We ran transition-state theory on optB88-vdW//r2SCAN+rVV10 (no better than guessing on published processes) on the initial uptake of bis(ethylcyclopentadienyl)ruthenium after the inhibitor diethyl sulfide (100 Pa; a full layer wherever it stays) on uncovered Ru(0001) vs. NH2/NH-terminated amorphous Si3N4 (4.3 and 4.3 per nm² respectively) (precursor at 10 Pa) (remark: r2SCAN+rVV10 missed its lab check on sticking probabilities; first steps on ideal surfaces, not a film's selectivity; one patch of a glass that a learned potential made; the slab has a lower form; this approach missed its lab check on selectivity; uptake on Ru(0001) is rough; uptake on Si3N4 is rough) and found that its log10(R_Ru(0001)/R_Si3N4) for uptake at 150 °C is 12.0, its log10(R_Ru(0001)/R_Si3N4) for uptake at 250 °C is 9.6 and its log10(R_Ru(0001)/R_Si3N4) for uptake at 350 °C is 8.1.